We ran ωB97X on a neutral Ge vacancy in SnZrGe2O7 (C2) (33-atom cell) and found that its theoretical widest DOS gap near the Fermi level E_F is 7.882 eV and its theoretical energy separation between the highest filled and lowest empty states is 7.882 eV.
When ScPd2In2 (P-3m1) is calculated with PET-OMAD-S (machine-learned potential), the lowest zone-center optical phonon frequency (negative if imaginary) is 97.53 cm-1.
When the (11-20) facet of Zn2InSb2 (P-3m1) (8.6 Å thick layer) is calculated with HSEsol+SOC, the E_vac − E_F is 4.81 eV.
We ran PBEsol on a (100) film of LaNiCuSi2 (about 8 Å thick (on the ordered crystal's own axes)) and found that its density of electronic states g(E) within roughly 0.2 eV on either side of the Fermi level is 0.632 states/eV per atom.